DFT results

HfCp(NMe2)3 adsorbed on bare GaN(10-10), non-dissociative adsorption, θ = 0.55 nm⁻² | ωB97M-V//r2SCAN+rVV10 (remark: not checked against measurements; partly dissociated, with a bond stretched by over 18%; at best metastable, as a reacted form is lower in r2SCAN+rVV10) | adsorbate binding energy Eb (more negative = stronger binding) -4.00 eV